Simulation summary

gaseous SiCl3(dmp) (name: trichloro(3-dimethylaminopropyl)silane) was studied in G0W0@ωB97X-D3(BJ)//ωB97X-D3(BJ) (remark: not checked against measurements), where its binding energy of occupied level 19 (counted from the highest, with levels of like energy grouped) equals 20.8 eV, its binding energy of occupied level 20 (counted from the highest, with levels of like energy grouped) equals 22.9 eV, its binding energy of occupied level 21 (counted from the highest, with levels of like energy grouped) equals 24.9 eV, its binding energy of occupied level 22 (counted from the highest, with levels of like energy grouped) equals 25.1 eV, its binding energy of occupied level 23 (counted from the highest, with levels of like energy grouped) equals 26.0 eV and its binding energy of occupied level 24 (counted from the highest, with levels of like energy grouped) equals 28.8 eV.